Simulation summary

[PBEsol ΔSCF on r²SCAN+rVV10 geometries] bare W(110), C atom (in C5H15N2Si; bonded to 3 H and Si, and to W of the surface) of reacted SiMe2(NMe2)2 (split into C5H15N2Si (on W) and CH3 (on W)), coverage 0.88 per nm² (remark: not checked against measurements; other products may be lower): core-level C 1s binding-energy shift (relative to C bonded to 3 H and Si in gaseous SiMe2(NMe2)2, after adding the adsorbate-free surface's work function) = -0.68 eV
[CCSD(T)//ωB97X-D3(BJ)] the gas-phase dissociative ionization e⁻ + WS → W⁺ + S + 2 e⁻ (remark: not checked against measurements; a large triples correction; a ground state's spin is unsure): thermochemical threshold energy at 0 K = 12.78 eV
[PBEsol (partly with r²SCAN force constants) + T-matrix and Boltzmann transport] 4H-silicon carbide, indium substitutional on carbon, 4H polytype, hexagonal (h) C site, charge +1, 2 unpaired electrons, no free-carrier scattering, 1e20 defects/cm³, averaged over directions (remark: the same calculation in r2SCAN missed its lab check on dopants that give free carriers; leaves out scattering by the defect's spin or reorientation; from a small supercell, whose images affect the defect strongly; sensitive to a small gap between the defect's levels): lattice thermal conductivity at 300 K (with only the defect's mass change) = 151 W/(m K)
[rev-vdW-DF2//r²SCAN+rVV10] H adsorbed on clean NiAl(110), coverage 1.1 nm⁻², 0.92 nm² cell (remark: r2SCAN+rVV10 missed its lab check on level shifts): work function = 4.84 eV, change in work function from the unmodified surface = -0.05 eV
[r²SCAN-D4//ωB97X-D3(BJ)] the gas-phase protolysis WOF4 + N2H4 → WO(NH2NH)F3 + HF (remark: the same calculation in ωB97M-V missed its lab check on transition metals' reaction enthalpies): reaction enthalpy at 298 K = 21.3 kJ/mol
[r²SCAN on r²SCAN+rVV10 geometries] Si(100)-(2×1) with two H atoms per dimer, one at each end, surface Si atom (bonded to 3 Si, and to Si of the adsorbate; 0.1 Å above the adsorbate-free surface's top heavy atom) beside the adsorbed product of the step Si-H* + SiMe3(NMe2) → Si-SiMe3* + HNMe2, coverage 0.85 per nm² (remark: the product may have lower forms): Bader charge of Si (ground state) = -0.10 e, Bader charge of Si (with the core hole, counting its charge) = -1.46 e
[harmonic transition-state theory on rev-vdW-DF2] reaction BC* → B* + C* on Ni-terminated δ-Ni2Si(100) (axes b < a < c) (remark: this method missed its lab check on barriers): log10 of the forward rate constant in s⁻¹ (200 °C) = -0.5, log10 of the forward rate constant in s⁻¹ (300 °C) = 1.9, log10 of the forward rate constant in s⁻¹ (400 °C) = 3.6, log10 of the backward rate constant in s⁻¹ (300 °C, per site at unit coverages) = 7.3
[PBEsol] alpha-aluminum oxide (No. 167), gold substitutional on aluminum, charge +2: on-site force constant of Au (softest direction) = 48.2 eV/Å², on-site force constant of Au (intermediate direction) = 53.1 eV/Å², on-site force constant of Au (stiffest direction) = 53.1 eV/Å²
[harmonic transition-state theory on r²SCAN+rVV10//rev-vdW-DF2] reaction Ti(N(CH3)2)2(NH)Cl2* → Ti(N(CH3)2)2Cl2* + NH* on N/Ti-terminated TiN(100) (remark: the same calculation in rev-vdW-DF2 missed its lab check on barriers): log10 of the forward rate constant in s⁻¹ (200 °C) = -11.4, log10 of the forward rate constant in s⁻¹ (300 °C) = -7.1, log10 of the forward rate constant in s⁻¹ (400 °C) = -4.1, log10 of the backward rate constant in s⁻¹ (300 °C, per site at unit coverages) = 2.0
[HSE06+D3(BJ)//r²SCAN+rVV10] 6-atom Pt cluster on the bare AlN(10-10) surface, lowest form found, unreacted with the surface (remark: the same calculation in r2SCAN+rVV10 missed its lab check; a larger cell may hold a lower, longer shape): binding energy per atom against isolated adatoms (positive if bound) = 0.75 eV, binding energy per atom against free atoms (positive if bound) = 4.81 eV, energy to split into adsorbed clusters of 4 and 2 atoms = 1.87 eV
[r²SCAN+rVV10] PCl3 on the 0.25 ML hcp-O (2×2) precovered Ru(0001) surface, coverage 0.99 per nm², intact (remark: not checked against measurements; at best metastable, as a reacted form is lower in r2SCAN+rVV10): adsorption energy (negative if bound) = -2.10 eV
[PBEsol] niobium trialuminide (No. 139), vacancies created by randomly removing Nb atoms, D022 structure, 6.2 per 100 lattice sites, or 25% of the Nb sites: density = 4.03 g/cm³, volume change from the perfect crystal with as many sites (uncertain by 0.5 points or more) = -1.0 %